First-principles data

CoPdGe2 (Pmc21), 1 + 1 superlattice / HSE06 / electronic density of states near the Fermi level (within about 0.4 eV): 0.172 states/eV per atom
LaAg2AlPb (I4mm), 3 + 3 superlattice / PET-OMat-S (machine-learned potential) / V/N: 24.3 Å³/atom
Cr4AsP (P4/nmm, no. 129), 2/2 superlattice / r2SCAN (remark: not the ground state; doubtful) / elastic-constant Debye temperature TD: 425.4 K
U2AsPS2 (P4/nmm, no. 129), 1/1 superlattice / PET-OMat-S (machine-learned potential) / formation energy: -1.16 eV per atom
Sc2HfTiRu2Co2 (P4mm, no. 99), 1/1 superlattice / r2SCAN / calculated density: 8.485 g/cm3 / avg. NN distance rNN: 2.698 Å / a-axis length: 3.143 Å / lattice parameter c: 12.61 Å / Hf–neighbour distance averaged over the 14 closest atoms: 2.907 Å / Ti–neighbour distance averaged over the 14 closest atoms: 2.851 Å
NbW3 (Immm, no. 71) / r2SCAN / formation energy: -0.06 eV per atom
Pt3Rh3Mg4In2 (P4/mmm, no. 123), 1/1 superlattice / HSE12 / calculated bandgap: 0.00 eV
Hf4Os2Al3In3 (P-6m2, no. 187), 1/1 superlattice / HSE06 / electronic density of states near the Fermi level (within about 0.4 eV): 0.477 states/eV per atom
Cd3Hg3S4Se2 (P1, no. 1), 1/1 superlattice / r2SCAN+rVV10 / CBM effective mass: 0.04 m0
CaMgPN3 (Cm, no. 8), 2/2 superlattice / RS-DDH / optical reflectivity at a wavelength of 589 nm: 10.89 % / real part of the complex refractive index at 589 nm: 1.985 / k at 589 nm: 0.000 / real part of the complex refractive index at 193 nm: 2.574 / k at 193 nm: 0.323
Cs6TeSe5 (P31m, no. 157) / N12-SX / calculated bandgap: 1.92 eV
Nb2Mo4Co3Ru3 (Pmm2, no. 25), 2/2 superlattice / SOGGA11 (remark: doubtful: it includes the strain energy of another functional's geometry) / formation energy: 0.09 eV per atom